crystal; system; method; ZPE correction [eV]
gaseous OsI2⁻; quartet, anion of: osmium diiodide; ωB97X-D3(BJ); 0.029